First-principles data

[LDA] SnS-structured monolayer SiGeSeTe with Si and Te uppermost and Ge and Se lowermost, diagonally displaced polar state, full cell relaxation (remark: not checked against measurements; the gap closes, so it's sensitive to the k-mesh): energy relative to the polar form = 7.26 meV per 4-atom cell
[r²SCAN+rVV10] an SnS-type monolayer of PbGeS2 (Ge and S above, Pb and S below), lowest form kept from a search in a 2×2 cell, on the polar form's lattice, space group P1 (remark: not checked against measurements; only roughly relaxed, and may have returned to the polar or another known form): energy relative to the polar form = -17.00 meV per 4-atom cell, magnitude of the electrostatic potential step across it = 1.43 V, thickness between its outer atomic planes = 2.81 Å